DFT results

| Crystal | Space group | Theory | Result |
|---|---|---|---|
| Sr<sub>2</sub>YNi<sub>2</sub>GaO<sub>7</sub> | Ima2 | r2SCAN+U | 4d orbital population per Y atom (occupied states) 1.2; band center ε_4d − E<sub>VBM</sub> of occupied Y states -3.46 eV; 3d orbital population per Ni atom (occupied states) 8.2; band center ε_3d − E<sub>VBM</sub> of occupied Ni states -3.41 eV; 4s orbital population per Ga atom (occupied states) 0.5; band center ε_4s − E<sub>VBM</sub> of occupied Ga states -6.92 eV |
| Zr<sub>2</sub>Te<sub>3</sub> | C2/c | r2SCAN+rVV10 | 4d orbital population per Zr atom (occupied states) 3.1; mean energy of the filled zirconium 4d states measured from the Fermi level -2.98 eV; 5s orbital population per Te atom (occupied states) 1.7; mean energy of the filled tellurium 5s states measured from the Fermi level -12.03 eV; 5p orbital population per Te atom (occupied states) 4.4; mean energy of the filled tellurium 5p states measured from the Fermi level -3.70 eV |
| Ti5Nb5Ge6 | Amm2 | r2SCAN | 4p orbital population per Ge atom (occupied states) 3.0; mean energy of the filled germanium 4p states measured from the Fermi level -3.37 eV |
| BaCu<sub>2</sub>V<sub>2</sub>O<sub>8</sub> | I-42d | r2SCAN+U | 5p orbital population per Ba atom (occupied states) 5.9; band center ε_5p − E<sub>VBM</sub> of occupied Ba states -10.48 eV; 3d orbital population per Cu atom (occupied states) 9.1; band center ε_3d − E<sub>VBM</sub> of occupied Cu states -3.24 eV; 3d orbital population per V atom (occupied states) 2.9; band center ε_3d − E<sub>VBM</sub> of occupied V states -3.26 eV |
| Mn<sub>4</sub>InGeC<sub>2</sub> | P-6m2 | r2SCAN | 4s orbital population per Ge atom (occupied states) 1.5; mean energy of the filled germanium 4s states measured from the Fermi level -9.08 eV; 4p orbital population per Ge atom (occupied states) 2.9; mean energy of the filled germanium 4p states measured from the Fermi level -3.80 eV; 2p orbital population per C atom (occupied states) 3.5; mean energy of the filled carbon 2p states measured from the Fermi level -4.75 eV |
| C18H12AuS12 | P-1 | r2SCAN+rVV10 | 5d orbital population per Au atom (occupied states) 9.2; mean energy of the filled gold 5d states measured from the Fermi level -5.67 eV; 2p orbital population per C atom (occupied states) 3.0; 1s orbital population per H atom (occupied states) 0.7; mean energy of the filled hydrogen 1s states measured from the Fermi level -6.50 eV; 3p orbital population per S atom (occupied states) 4.0 |
| Zn<sub>2</sub>TiON<sub>2</sub> | Cmc2<sub>1</sub> | r2SCAN | 3d orbital population per Zn atom (occupied states) 9.9; band center ε_3d − E<sub>VBM</sub> of occupied Zn states -5.58 eV; 3d orbital population per Ti atom (occupied states) 2.2; band center ε_3d − E<sub>VBM</sub> of occupied Ti states -3.14 eV; 2p orbital population per O atom (occupied states) 5.1; band center ε_2p − E<sub>VBM</sub> of occupied O states -4.35 eV |
| CaCu<sub>3</sub>Rh<sub>4</sub>O<sub>12</sub> | Im-3 | r2SCAN | 3d orbital population per Cu atom (occupied states) 9.1; mean energy of the filled copper 3d states measured from the Fermi level -3.46 eV; 4d orbital population per Rh atom (occupied states) 7.1; mean energy of the filled rhodium 4d states measured from the Fermi level -3.37 eV; 2p orbital population per O atom (occupied states) 4.9; mean energy of the filled oxygen 2p states measured from the Fermi level -4.56 eV |